Calculated properties

crystal & case & functional & remark & result \\
\hline
Ta(NMe2)5 adsorbed on hydroxylated monoclinic HfO2(-111), with 2.3 terminal OH, 2.3 bridging OH and 2.3 H2O per nm² & coverage 0.76 per nm², intact & RPBE-D3//r²SCAN+rVV10 & not checked against measurements & ΔE$_{ads}$ (negative means binding) -0.93 eV \\
AlMe3 adsorbed on α-cristobalite SiO2(101) with 4.9 OCH3 per nm² & coverage 0.61 per nm², intact & CCSD(T)-corrected RPA+rSE//r²SCAN+rVV10 & not checked against measurements; counts from the monomer, though the vapour can be largely dimers; at best metastable, as a reacted form is lower in r2SCAN+rVV10 & ΔE$_{ads}$ (negative means binding) -1.02 eV \\
acetic acid adsorbed on amorphous Al2O3 with 7.2 OH per nm² & coverage 0.90 per nm², intact & r²SCAN+rVV10 & not checked against measurements; one small patch, and a learned potential made the glass; the surface is metastable, as it has a lower form & ΔE$_{ads}$ (negative means binding) -1.43 eV \\
SO$_{2}$/Si(100)-(2×1)-H (one H bonded to each dimer atom) & coverage 0.85 per nm², intact & ωB97M-V//r²SCAN+rVV10 & not checked against measurements; at best metastable, as a reacted form is lower in r2SCAN+rVV10 & ΔE$_{ads}$ (negative means binding) -0.25 eV \\
HfF4 adsorbed on bare Mo(110) & coverage 0.89 per nm², intact & rev-vdW-DF2 & the same calculation in r2SCAN+rVV10 missed its lab check & ΔE$_{ads}$ (negative means binding) -1.56 eV \\
CH$_{2}$CHCCH adsorbed on the Ru (10$\bar{1}$1) facet & - & rev-vdW-DF2 & this method missed its lab check & binding energy to the surface (negative if bound) -4.24 eV; formation energy ΔE$_{f}$ with respect to gaseous CH$_{4}$ and H$_{2}$ 2.66 eV \\